First-principles data

| formula | symmetry | case | theory | remark | V/N [Å³ per atom] |
|---|---|---|---|---|---|
| V2IrRh | Cmmm, No. 65 | SL with (m, n) = (2, 2) | r²SCAN+SOC | - | 13.5 |
| gamma′-Cu3Al | - | - | EAM (force field) | doubtful: it relaxed to a cell whose proportions differ from the given one's by over 8% | 13.2 |